Y2Ag2Mg2Ga [Cm] by DFT-PBEsol → energy of formation -0.3 eV/atom
CaRu2O6 [P-31m] by r²SCAN+D3(BJ) → energy of formation -1.6 eV/atom
Co3Si [Pm-3m] by DFT-r2SCAN → energy of formation -0.1 eV/atom
Pd4Au5 [Immm] by PET-OMat-S (machine-learned potential) → energy of formation -0.1 eV/atom
ordered BaAgAs0.5Sb0.5 [P-6m2] by r²SCAN+D3(BJ)-ATM → energy of formation -0.9 eV/atom
HfCu2 [P6/mmm] by vdW-DF3-opt2 (remark: doubtful: it includes the strain energy of another functional's geometry) → energy of formation -0.2 eV/atom
In2AlF6 [C2/m] by SevenNet-l3i5 (machine-learned potential) → energy of formation -2.8 eV/atom
MgAu5Al2 [Cmmm] by DFT-PBEsol (remark: doubtful: it relaxed to a cell whose proportions differ from the given one's by over 8%) → energy of formation -0.4 eV/atom